Simulation summary

Cs4Fe5Ge4Si3O24 [P-1], element: Fe | r2SCAN, contact part | Bhf at Fe (Fermi contact term) 27.0 T